Calculated properties

clean a-Al2O3 surface, etch step CH2F2(g) → CH2F (on 1 Al and 1 O) + F (on 1 Al) (CH2F2 breaking its C-F bond), 1.11 nm² surface cell / r2SCAN+rVV10 (remark: one patch of a glass that a learned potential made) / F-C distance at the transition state (a bond that the reaction breaks): 2.16 Å / lower bound on the transition state's imaginary frequency: 318 cm-1
bare MgO(100), etch step COF2(g) → COF (on 1 Mg and 1 O) + F (on 2 Mg), with the surface's Mg-O parted (COF2 breaking its C-F bond), 1.41 nm² cell / r2SCAN+rVV10 (remark: the saddle covers only a later part of the step; the saddle may be that of another motion) / F-C distance at the transition state (a bond that the reaction breaks): 3.29 Å